Computed values

* Cl-Si(100) surface (2×1, 1 Cl on each dimer atom), etch step (*O)(*Si)(*SiCl)SiCl + Cl2(g) → (*O)(*Si)SiCl2 + *SiCl2 (Cl2 breaking the Si-Si dimer bond; O inserted in one of its back bonds), lateral cell size: 1.18 nm²: transition-state theory on r²SCAN+rVV10 (remark: this method missed its lab check on barriers; a lower path may exist) log10 of the reaction rate per free site in s⁻¹ from the gas phase at 1 Torr and 25 °C -4.4, log10 of the reaction rate per free site in s⁻¹ from the gas phase at 1 Torr and 250 °C -1.5, log10 of the reaction rate per free site in s⁻¹ from the gas phase at 1 Torr and 600 °C 0.2, decadic logarithm of the barrier-crossing rate constant in s⁻¹ from the adsorbed state at 25 °C 2.3, decadic logarithm of the barrier-crossing rate constant in s⁻¹ from the adsorbed state at 250 °C 6.4
* OH-terminated α-cristobalite SiO$_2$(101) (4.9 single silanols/nm²), etch step (*O)3Si(OH) + HF(g) → (*O)3SiF + H2O(g) (HF replacing OH), in-plane supercell area: 1.63 nm2: transition-state theory on RPBE//r²SCAN+rVV10 (remark: r2SCAN+rVV10 missed its lab check on barriers) log10 of the reaction rate per free site (s⁻¹) from the gas at 1 Torr and 25 °C -12.6, log10 of the reaction rate per free site (s⁻¹) from the gas at 1 Torr and 250 °C -6.2, log10 of the reaction rate per free site (s⁻¹) from the gas at 1 Torr and 600 °C -2.8, common logarithm of the elementary-step rate constant in s⁻¹ at 25 °C, referenced to the adsorbed state -8.2, common logarithm of the elementary-step rate constant in s⁻¹ at 250 °C, referenced to the adsorbed state 0.7, common logarithm of the elementary-step rate constant in s⁻¹ at 600 °C, referenced to the adsorbed state 5.4